Calculations on the (100) face of V₂SeS (Pmmn) (6.4 Å thick layer) with PBEsol yield a mean nearest-neighbour (NN) spacing of 2.288 Å, a z_max − z_min of the slab's atomic positions of 5.455 Å and a min. internuclear distance of 2.193 Å.